Computed values

CaLaPdAu, (110) slab, film thickness ~10 Å
functional: GGA-PBEsol
work function: 2.78 eV

MgPb2SnSe4 (C2/m)
functional: r2SCAN+rVV10
energy of formation: -0.78 eV per atom

In3GaP4 (I-42m), neutral Cu interstitial, 32-atom cell, from the pure elements
functional: r2SCAN+SOC
remark: doubtful: it includes the strain energy of another functional's geometry
defect formation energy: 2.00 eV

Ti5VSn2O2 (Amm2)
functional: r²SCAN
density of states within about 0.4 eV of the Fermi level: 0.714 states/eV per atom

WO3 (P63/mcm), neutral v_W, supercell of 24 atoms, under oxygen-rich conditions
functional: r²SCAN
defect formation energy: 4.30 eV

Mg3Ga2Al (Ibam), (0 1 0) slab, 21.3 Å thick layer
functional: r²SCAN
surface energy: 0.71 J/m²

Ag2In2Sn (P4/mbm)
functional: GGA-PBEsol
remark: doubtful
density of states within about 0.2 eV of the Fermi level: 0.455 states/eV per atom

Ni4ZnO5 (Immm), (0 0 1) slab, 14.6 Å thick layer
functional: HSEsol
remark: not the ground state
largest spin moment on one atom: 1.746 μB

Hf2PtAl2 (P4/mbm)
functional: optB88-vdW
density of states within about 0.4 eV of the Fermi level: 0.408 states/eV per atom

CoPtCu4 (P-3m1)
functional: DFT-LDA
density of states within about 0.2 eV of the Fermi level: 0.616 states/eV per atom
spin polarisation near the Fermi level: -45.47 %
largest spin moment on one atom: 1.510 μB

Y4PdZn2Al (R-3m), (10-10) surface, 5.7 Å film
functional: r2SCAN+SOC
remark: doubtful: it includes the strain energy of another functional's geometry
surface energy: 1.25 J/m²

SnCoGe (F-43m), (1 1 0) slab, 18.7 Å thick layer
functional: optB88-vdW
remark: doubtful: the k-mesh, or the interpolation on it, may be too coarse
density of states within about 0.2 eV of the Fermi level: 0.626 states/eV per atom

BeCdSe2 (I-42d), (1 1 0) slab, 4.0 Å thick layer
functional: r²SCAN
surface energy: 0.35 J/m²

CoPt5 (P-62m), (10-10) slab, 4.1 Å thick layer
functional: HSE
net moment: 0.90 μB per atom

Al7P6As (Imm2), Sn_Al (site 1 of 4), substituted fraction x = 1/14
functional: r2SCAN+D3(BJ)-ATM
substitution energy: 2.30 eV

ordered Mg0.25Cd0.25Zn0.5O (I-4m2), (1 0 0) slab, 11.1 Å thick layer
functional: r²SCAN
calculated smallest direct gap: 1.529 eV

Ca4Ag2ZnGa (R-3m), (11-20) slab, 7.7 Å thick layer
functional: r²SCAN
remark: doubtful
density of states within about 0.2 eV of the Fermi level: 0.752 states/eV per atom

L12 TiAl3 (Pm-3m), Pd_Ti, substituted fraction x = 1/8
functional: MVS
density of states within about 0.4 eV of the Fermi level: 0.436 states/eV per atom

Ti4V9 (R-3m)
functional: GAM
density of states within about 0.4 eV of the Fermi level: 1.776 states/eV per atom

GaSF (P3m1), 2D form, thickness of 2 layers
functional: PBEsol+D3+SOC
calculated band gap: 0.28 eV

Ta2Nb4As3P3 (P1)
functional: BLYP
density of states within about 0.4 eV of the Fermi level: 0.280 states/eV per atom

Al5Ga3P4As4 (Cm)
functional: DFT-LDA
remark: doubtful: it includes the strain energy of another functional's geometry
energy of formation: -0.24 eV per atom

Ga3NP2 (Imm2), (0 1 0) slab, 5.5 Å thick layer
functional: DFT-LDA
electron affinity: 5.23 eV

CsScCdCl6 (P312), (11-20) surface, 6.7 Å film
functional: HSE
calculated band gap: 5.21 eV

KAuS2 (P4/mbm)
functional: GGA-PBEsol
volume: 24.2 Å³ per atom

Pb7S3Se4 (C2/m), neutral Se_S (site 2 of 2), 28-atom simulation cell, with respect to the elemental phases
functional: DFT-LDA
defect formation energy: 0.19 eV

ZnIn2SeS3 (Cm)
functional: HSE
mean electron mass: 0.19 electron masses

WMoIrRh (Pmmm), Mn substituting for Rh, 1 in 8
functional: r²SCAN
substitution energy: 0.90 eV

Pb2SnSSe2 (Imm2), (100) surface, 8.4 Å film
functional: N12
electron affinity: 3.15 eV

Ba5SnS6 (C2/m), (010) surface, 19.9 Å film
functional: HSE
calculated smallest direct gap: 2.558 eV

WAl5 (P6322), As_Al (site 3 of 3), x_As = 10%
functional: HSE
density of states within about 0.4 eV of the Fermi level: 0.244 states/eV per atom

In5Al3As8 (P222), neutral Al-on-In antisite (site 4 of 4), 32-atom cell, from the pure elements
functional: GGA-PBEsol
defect formation energy: -0.39 eV